a-InGaZnO (In:Ga:Zn = 1:1:2), Ga atom (with a share of the trapped electrons; neighbours O at 1.85, 2.00 and 2.00 Å; nearest metal In at 2.67 Å; 3.93 Å from the defect) at interstitial H (charge -1; as a hydroxyl; nearest metals Zn at 2.5 Å, Zn at 2.6 Å, Zn at 2.6 Å, Zn at 2.6 Å and In at 2.7 Å) by LAK ΔSCF on r2SCAN geometries (remark: not checked against measurements; a learned potential made the glass; it may ionize in a larger cell; metals trap two of the electrons, and in HSE06 such forms are almost never as stable as charge +1; includes a lasting rearrangement of the glass; without the cell's charged background, about 0.2 eV higher per unit of positive charge) => E_B(Ga 2p) − ⟨E_B(Ga 2p, defect-free film)⟩ -0.59 eV
cubic gallium monophosphide, Ga-site Zr, charge +1, atom: Ga with 4 P at 2.35 to 2.38 Å, 3.9 Å from the defect by HSE06 ΔSCF on r2SCAN geometries (remark: such values missed their lab check, which had only other elements; one k-point can split like atoms by about 0.3 eV) => Ga 2p core-level shift relative to the perfect crystal 0.34 eV
amorphous In-Ga oxide (In:Ga = 1:2), Ga atom (neighbours O at 1.84, 1.88 and 1.90 Å; H at 1.51 Å; nearest metal In at 2.85 Å; 1.51 Å from the defect) at an O vacancy holding one H (charge -1; as H on metal; the missing O was bonded to 1 In and 2 Ga; nearest metals Ga at 1.7 Å, Ga at 1.9 Å, In at 2.2 Å, In at 3.2 Å and Ga at 3.5 Å) by r2SCAN ΔSCF (remark: not checked against measurements; a learned potential made the glass; the structure isn't a minimum in HSE06; metals trap two of the electrons, and in HSE06 such forms are almost never as stable as charge +1; without the cell's charged background, about 0.2 eV higher per unit of positive charge) => E_B(Ga 2p) − ⟨E_B(Ga 2p, defect-free film)⟩ -0.40 eV
a-Ga-Zn-O (cation ratio Ga:Zn = 1:2), Ga atom (neighbours O at 1.85, 1.86 and 1.93 Å; H at 1.57 Å; nearest metal Zn at 3.02 Å; 1.57 Å from the defect) at an O vacancy holding two H (charge 0; as two H on metals; the missing O was bonded to 1 Ga and 3 Zn; nearest metals Ga at 1.7 Å, Zn at 2.2 Å, Zn at 2.4 Å, Zn at 2.5 Å and Zn at 3.3 Å) by r2SCAN ΔSCF (remark: not checked against measurements; a learned potential made the glass; includes a lasting rearrangement of the glass) => E_B(Ga 2p) − ⟨E_B(Ga 2p, defect-free film)⟩ 0.05 eV
HfZrO4 in Pc, Ga on Hf's site next to Y on Zr's site, polar orthorhombic phase, Hf and Zr in alternate (001) planes, charge 0, atom: Ga with 6 O at 1.87 to 2.30 Å, part of the defect by HSE06 ΔSCF on r2SCAN geometries (remark: such values missed their lab check, which had only other elements) => ΔE_B(Ga 2p) relative to Ga_Hf (q = -1) 0.31 eV
Si3N4/GaN stack with interfaces on the polar GaN faces, Ga atom (bonded to 4 N at 1.84 to 1.96 Å; 1.8 Å from the defect's centre; 1.5 Å into the GaN from the interface at the N face (000-1) of GaN) at an N dangling bond (backed by three Ga) (charge -1; 0.9 Å into the GaN from the interface at the N face (000-1) of GaN) in a stack by r2SCAN ΔSCF on HSE06 geometries (remark: atoms' shifts narrowly missed their lab check; one small model of the interface) => Ga 2p BE shift (reference: mean line position inside defect-free GaN) -0.57 eV
a-In-Ga-O (cation ratio In:Ga = 1:5), Ga atom (neighbours O at 1.79, 1.79, 1.87 and 1.94 Å; nearest metal Ga at 2.69 Å; 2.29 Å from the defect) at interstitial H (charge +1; as a hydroxyl; nearest metals Ga at 2.3 Å, Ga at 2.5 Å, In at 2.5 Å, Ga at 2.6 Å and Ga at 3.0 Å) by HSE06 ΔSCF on r2SCAN geometries (remark: not checked against measurements; a learned potential made the glass; without the cell's charged background, about 0.2 eV higher per unit of positive charge) => E_B(Ga 2p) − ⟨E_B(Ga 2p, defect-free film)⟩ -0.06 eV
a-InGaZnO (In:Ga:Zn = 1:3:2), Ga atom (neighbours O at 1.83, 1.83 and 1.94 Å; H at 1.55 Å; nearest metal Zn at 2.78 Å; 1.55 Å from the defect) at interstitial H (charge -1; as H on metal; nearest metals Ga at 1.6 Å, Zn at 2.3 Å, Zn at 2.4 Å, Ga at 2.7 Å and Zn at 3.1 Å) by HSE06 ΔSCF on r2SCAN geometries (remark: not checked against measurements; a learned potential made the glass; usually not the lowest form at this charge; without the cell's charged background, about 0.2 eV higher per unit of positive charge) => E_B(Ga 2p) − ⟨E_B(Ga 2p, defect-free film)⟩ -0.14 eV
Al0.25Ga0.75N coherently grown on (0001)-oriented GaN, Ga atom (bonded to 4 N at 1.88 to 2.34 Å; 2.0 Å from the defect's centre; 0.9 Å into the GaN from the interface at the N face (000-1) of GaN) at interstitial H (charge +1; 2.8 Å into the GaN from the interface at the N face (000-1) of GaN) in a stack by HSE06 ΔSCF (remark: atoms' shifts narrowly missed their lab check; one small model of the interface; the alloy is an ordered stand-in) => Ga 2p BE shift (reference: mean line position inside defect-free GaN) 1.11 eV
a-In-Ga-O (cation ratio In:Ga = 2:1), Ga atom (neighbours O at 1.90, 1.90, 1.90 and 1.95 Å; H at 1.72 Å; nearest metal Ga at 2.98 Å; 1.72 Å from the defect) at interstitial H (charge -1; as H on metal; nearest metals Ga at 1.7 Å, In at 1.9 Å, In at 2.9 Å, In at 3.2 Å and Ga at 3.6 Å) by LAK ΔSCF on r2SCAN geometries (remark: not checked against measurements; a learned potential made the glass; usually not the lowest form at this charge; without the cell's charged background, about 0.2 eV higher per unit of positive charge) => E_B(Ga 2p) − ⟨E_B(Ga 2p, defect-free film)⟩ -0.06 eV
amorphous In-Ga-Zn oxide (In:Ga:Zn = 1:4:1), Ga atom (with a share of the trapped electrons; neighbours O at 1.89, 1.94 and 2.01 Å; nearest metal Ga at 2.56 Å; 1.5 Å from the defect) at an O vacancy holding one H (charge -1; as H on metal; the missing O was bonded to 3 Ga and 1 Zn; nearest metals Ga at 1.5 Å, Ga at 1.8 Å, Zn at 2.2 Å, Ga at 2.4 Å and Zn at 3.4 Å) by HSE06 ΔSCF on r2SCAN geometries (remark: not checked against measurements; a learned potential made the glass; it may ionize in a larger cell; metals trap two of the electrons, and in HSE06 such forms are almost never as stable as charge +1; without the cell's charged background, about 0.2 eV higher per unit of positive charge) => E_B(Ga 2p) − ⟨E_B(Ga 2p, defect-free film)⟩ -0.84 eV
Ga2O3 (amorphous), Ga atom (neighbours O at 1.85, 1.87, 1.90 and 1.95 Å; nearest metal Ga at 2.85 Å; 2.15 Å from the defect) at an O vacancy (charge +2; the missing O was bonded to 3 Ga; nearest metals Ga at 2.1 Å, Ga at 2.1 Å, Ga at 2.2 Å, Ga at 3.1 Å and Ga at 3.1 Å) by HSE06 ΔSCF on r2SCAN geometries (remark: not checked against measurements; a learned potential made the glass; without the cell's charged background, about 0.2 eV higher per unit of positive charge) => E_B(Ga 2p) − ⟨E_B(Ga 2p, defect-free film)⟩ 0.74 eV
zinc-blende gallium monoarsenide, As–Si complex (As_Ga–Si_Ga), charge +1, atom: Ga with 4 As at 2.43 to 2.49 Å, 4.0 Å from the defect by PBEsol ΔSCF on r2SCAN geometries (remark: such values missed their lab check, which had only other elements; one k-point can split like atoms by about 0.3 eV) => Ga 2p core-level shift relative to the perfect crystal 0.32 eV
a-InGaZnO (In:Ga:Zn = 1:3:6), Ga atom (neighbours O at 1.80, 1.80 and 1.83 Å; H at 1.69 Å; nearest metal Ga at 3.04 Å; 1.69 Å from the defect) at an O vacancy holding two H (charge +2; as one H on metal and a hydroxyl; the missing O was bonded to 2 Ga and 1 Zn; nearest metals Ga at 1.8 Å, Ga at 1.9 Å, Zn at 2.6 Å, Zn at 3.2 Å and Ga at 3.4 Å) by LAK ΔSCF on r2SCAN geometries (remark: not checked against measurements; a learned potential made the glass; without the cell's charged background, about 0.2 eV higher per unit of positive charge) => E_B(Ga 2p) − ⟨E_B(Ga 2p, defect-free film)⟩ 0.18 eV
amorphous HfO2 on amorphous InGaZn4O7, Ga atom (bonded to 4 O at 1.83 to 1.94 Å; 2.8 Å from the defect's centre; 4.4 Å into the amorphous InGaZn4O7 from the interface) at an O vacancy (charge +2; 2.7 Å into the amorphous InGaZn4O7 from the interface) in a stack by HSE06 ΔSCF (remark: atoms' shifts narrowly missed their lab check; one small model of the interface; includes a wider rearrangement of the stack) => Ga 2p binding energy shift relative to the average inside the defect-free amorphous InGaZn4O7 0.20 eV
wurtzite GaN in P63mc, Be on Ga's site next to a vacancy of N, charge 0, atom: Ga with 3 N at 1.96 Å, 1.9 Å from the defect by HSE06 ΔSCF on r2SCAN geometries (remark: such values missed their lab check, which had only other elements) => Ga 2p core-level shift relative to the perfect crystal 0.16 eV